scalar-relativistic ωB97M-V gives an isolated C⁰–Ti⁰ atom pair (lowest state found, E(AB) − E(A) − E(B)) (remark: not checked against measurements) an E_int at R = 0.35 Å of 843.7 eV, an E_int at R = 0.4 Å of 608.3 eV, an E_int at R = 0.45 Å of 452.8 eV, an E_int at R = 0.5 Å of 342.2 eV, an E_int at R = 0.6 Å of 193.4 eV and an E_int at R = 0.7 Å of 106.6 eV.

scalar-relativistic PBE0 gives an isolated pair of neutral Mn and As atoms (lowest electronic state found, head-on collision, by centre-of-mass energy) (remark: not checked against measurements) a classical turning point at 1000 eV of 0.544 Å and a classical turning point at 3000 eV of 0.384 Å.